## ZrMoN2 [P-6m2], (11-20) surface, 8.9 Å film
r2SCAN results
density of states within about 0.2 eV of the Fermi level: 0.634 states/eV per atom

## orthorhombic AgCuS [Cmcm, #63], Cd atom occupying a Cu lattice site (CdCu), on 1 of 8 sublattice sites
PBE results
substitution energy: 0.78 eV

## rhombohedral CaSnF6 [R-3, #148], Sb atom occupying a Sn lattice site (SbSn), on 1 of 4 sublattice sites
SevenNet-l3i5 (machine-learned potential) results
substitution energy: 1.55 eV

## hexagonal Ni2SbAs (11-20) surface [P-6m2, #187], 5.6 Å thick
PBEsol results
surface energy: 1.20 J/m²

## monoclinic Ga4AlPAs4 [Cm, #8]
CHGNet 0.3.0 (machine-learned potential) results
volume: 23.0 Å³ per atom

## orthorhombic TiPtSi [Pnma, #62], neutral Ti vacancy (VTi), 24-atom supercell, elemental reference states
PBE results
formation energy: 2.97 eV

## monoclinic PtNiCu2 (010) surface [C2/m, #12], 5.3 Å thick
PBEsol results
work function: 4.92 eV

## delafossite AgAlO2 [R-3m], (11-20) surface, 8.7 Å film
PBE results
ionization energy: 5.25 eV

## A-La2O3, Y atom occupying a La lattice site (YLa), on 1 of 12 sublattice sites
SCAN results
computed widest gap near the Fermi level: 4.258 eV
computed gap between filled and empty levels: 4.258 eV
experiment: undoped La2O3 (P-3m1): band gap = 6.0 eV (indirect, approximate)

## zinc-blende ZnS [F-43m]
r2SCAN results
static dielectric constant: 8.5
experiment: static permittivity = 7.9 (sphalerite, above 1 MHz)

## trigonal GaAlAs2 [P3m1, #156], neutral antisite Ga on the As sublattice (GaAs) (site 6 of 8), 48-atom supercell, elemental reference states
MACE-MPA-0 (machine-learned potential) results
formation energy: 1.53 eV

## YFePt4 [P-6m2]
LDA results
magnetic moment: 0.43 μB per atom

## RhPt [R-3m], (11-20) surface, 9.7 Å film
BLYP results
work function: 4.57 eV

## CaC2-type LuC2 (100) surface [I4/mmm, #139], 5.3 Å thick
revPBE+D3(BJ) results
work function: 3.20 eV

## trigonal Ga3SbAs2 [P3m1, #156]
PET-OMat-S+D3(BJ) (machine-learned potential) results
volume: 24.9 Å³ per atom

## hexagonal MoSSe [P63mc, #186], 2D sheet, layer count 3
LDA results
remark: doubtful
electron affinity: 3.90 eV

## hexagonal TaN (10-10) surface [P63/mmc, #194], 7.7 Å thick
AM05 results
remark: doubtful: it includes the strain energy of another functional's geometry
surface energy: 2.61 J/m²

## rhombohedral InAlS3 [R32, #155], Zn atom occupying an Al lattice site (ZnAl), on 1 of 6 sublattice sites
PBEsol results
substitution energy: 2.39 eV

## tetragonal Ba2SrPbO [P4/mmm, #123]
PBE results
density: 6.114 g/cm³
lattice constant c: 5.294 Å
mean distance from Sr to its 2 nearest neighbours: 2.647 Å

## Mg3H2Cl4 [I4/mmm], (100) surface, 7.3 Å film
HSE06@PBE results
computed band gap: 5.68 eV

## monoclinic MgZn2Cd3O6 [C2, #5]
revPBE+D3(BJ) results
electron effective mass: 0.12 electron masses

## theta-Al2O3 (100) surface, 17.4 Å thick
LDA results
computed smallest direct gap: 4.421 eV
experiment: bulk Al2O3 (α, R-3c): band gap = 8.8 eV (300 K)

## orthorhombic HfSn3O8 [Pmmm, #47], F atom occupying an O lattice site (FO) (site 3 of 4), on 1 of 16 sublattice sites
PBE results
lattice constant a: 3.271 Å
lattice constant b: 6.855 Å
lattice constant c: 6.962 Å
mean distance from the doped site to its 3 nearest neighbours: 2.220 Å
change in volume per atom: 2.816 %

## monoclinic Mg2Zn3O5 (100) surface [C2/m, #12], 10.2 Å thick
PBE results
mean distance to the nearest neighbour: 2.076 Å
distance between the film's outermost nuclei: 9.470 Å
shortest distance between two atoms: 2.014 Å

## trigonal ZnSiN2 [P3m1, #156]
PET-OMat-S (machine-learned potential) results
remark: without LO-TO splitting
highest zone-center phonon: 976 cm⁻¹

## NbCu [P63/mmc]
RPBE results
remark: doubtful: it includes the strain energy of another functional's geometry
formation energy: 0.63 eV per atom

## orthorhombic TaMoN2 [Pmm2, #25], O atom occupying a N lattice site (ON) (next to 2 Mo and 4 Ta), 12.5% O-doped
r2SCAN results
density of states within about 0.4 eV of the Fermi level: 0.395 states/eV per atom

## WMoSe2Te2 [P-6m2], neutral W vacancy, 24-atom cell
PBE0 results
remark: doubtful: the moment doesn't fit the electron count, so bands are partly filled on this k-mesh
computed gap between filled and empty levels: 0.000 eV
net spin moment of the cell: 1.501 μB
largest spin moment on one atom: 0.201 μB

## rhombohedral Na2Sr6BiSbO12 [R-3, #148]
mBJ results
electron effective mass: 1.12 electron masses

## tetragonal MgCd2ZnTe4 [I-4, #82]
PBEsol results
bulk modulus: 42 GPa

## chalcopyrite CuGaSe2
r2SCAN results
lattice constant a: 5.610 Å
lattice constant c: 11.10 Å
experiment: a = 5.618, c = 11.01 Å (chalcopyrite, 298 K)

## tetragonal CuRh2Se4 [I41/amd, #141], neutral antisite Cu on the Rh sublattice (CuRh), 28-atom supercell, elemental reference states
r2SCAN results
remark: doubtful: it includes the strain energy of another functional's geometry
formation energy: 1.47 eV